Computed values

* SnHfS3Se in Cm, No. 8, free-standing 2D crystal, 1 layer: DFT-LDA energy of cleavage 0.2 J m⁻²
* Ga2In2P3As in Pmm2, No. 25, neutral antisite In on the As sublattice, 32-atom cell, from the pure elements: MACE-MPA-0 (machine-learned potential) E_f 1.6 eV
* Mo2S2SeTe in P3m1, No. 156, neutral Te self-interstitial, 24-atom cell, from the pure elements: PET-OMat-S (machine-learned potential) (remark: doubtful: it includes the strain energy of another functional's geometry) E_f 3.7 eV
* MgY2NiAg in Cmmm: GGA-PBEsol near-Fermi-level density of states (DOS, window half-width ≈ 0.4 eV) 0.754 states/eV per atom
* RuVO4 in Cmmm, (100) surface, 9.8 Å film: GGA-PBEsol mean nearest-neighbor separation 1.878 Å, slab thickness between the outermost nuclei 8.924 Å, separation of the closest pair of atoms 1.773 Å
* MnP-type nickel monosilicide, (001) surface, 8.4 Å film: WC work function Φ 4.3 eV [expt.: NiSi (Pnma): work function 4.82 eV]
* tetragonal SiS2 in I-42d, (110) surface, 13.3 Å film: MS2 (remark: doubtful: it includes the strain energy of another functional's geometry) γ_surf 0.7 J m⁻²
* HfZrO4 in Cmmm, (100) surface, 6.8 Å film: AM05 (remark: doubtful: it includes the strain energy of another functional's geometry) γ_surf 0.8 J m⁻²